Simulation summary

formula  space group  system  method  result
WPt2  -  (010) film, about 8 Å thick  DFT-PBEsol  density of states N(E) averaged over approximately EF ± 0.2 eV 0.920 states/eV per atom
ZrTiCoPd  P4mm  (110) surface, 4.2 Å film  DFT-PBEsol  E_surf 1.78 J/m^2
Mg2Zn3SSe4  Imm2  Cu on the Mg site (Cu_Mg) (next to 4 Se), 1 out of 10  DFT-HSE06  unit-cell edge length a 4.018 Å; cell length b 4.055 Å; c-axis lattice parameter 28.85 Å; average nearest-neighbor distance at the 4-coordinate dopant site 2.436 Å; relative change in volume per atom -0.786 %
MoWO6  P4mm  -  DFT-r2SCAN  density 5.544 g/cc; average nearest-neighbor distance 1.811 Å; unit-cell edge length a 5.296 Å; c-axis lattice parameter 4.013 Å; avg. distance from W to its 6 NNs 1.936 Å; avg. distance from Mo to its 6 NNs 1.931 Å
Sc7AlN8  Pmmm  O on the N site (O_N) (site 1 of 4), 1 out of 16  DFT-HSE06  computed largest energy gap near the Fermi level 1.053 eV; computed HOMO-LUMO energy gap ΔEHL 0.000 eV
In7GaSe6S2  Pm  neutral O interstitial, 32-atom cell, from the pure elements  rVV10  formation energy -2.20 eV
NbMo2Al8  -  film, in (100) orientation,, slab thickness of about 14 Å, indexed in the ordered cell, Al atoms nearest the surface replaced with Co  DFT-PBEsol  average nearest-neighbor distance 2.588 Å; separation of the outermost nuclei along the surface normal 12.52 Å; nearest-neighbor distance between a substituted site and the rest of the film 2.400 Å
Y6PdPtAg4  I4/mmm  -  DFT-r2SCAN  density 7.641 g/cc; average nearest-neighbor distance 3.074 Å; unit-cell edge length a 5.046 Å; c-axis lattice parameter 21.62 Å; avg. distance from Pt to its 8 NNs 3.034 Å; avg. distance from Pd to its 8 NNs 3.034 Å
W3P  C2  S on the P site (S_P), 1 out of 8  DFT-r2SCAN  substitution energy 1.54 eV
LaPd4Hg  F-43m  -  revTPSS  heat of formation -0.64 eV atom⁻¹
Ba4In2O  I41/amd  (001) surface, 15.2 Å film  DFT-PBEsol  E_surf 0.54 J/m^2
Sr2CuO3  Immm  C substituting for O (next to 2 Cu), 16.7% C  r2SCAN+rVV10  density of states N(E) averaged over approximately EF ± 0.4 eV 0.282 states/eV per atom